| Crystal | Symmetry | Case | Functional | Remark | Result |
|---|---|---|---|---|---|
| NaScTe2 | R-3m, No. 166 | - | MACE-MPA-0 (machine-learned potential) | without LO-TO splitting | highest-frequency Γ mode without LO–TO splitting 216 cm-1 |
| GeSb3 | R-3m | on the lattice of SnSb3 | WC | - | N(E) within ~0.2 eV of E_F 0.477 states/eV per atom |